Formula; Symmetry; Functional; Theoretical largest energy gap near the Fermi level [eV]; Theoretical energy gap between occupied and unoccupied states [eV]; measured
cadmium tin oxide (CdSnO3); P21/m; r2SCAN0; 3.465; 3.465; CdSnO3 (perovskite): band gap 3.0 eV
potassium sodium aluminum phosphide (K2NaAlP2); Ibam; RS-DDH; 2.690; 2.690; -